Calculated properties

ordered Hg₀.₂Zn₀.₈S₀.₈Te₀.₂ [Cm] | optB88-vdW | theoretical band gap 0.00 eV
Bi₂SSe₂ [Pnma] | HSE06 | theoretical band gap 1.65 eV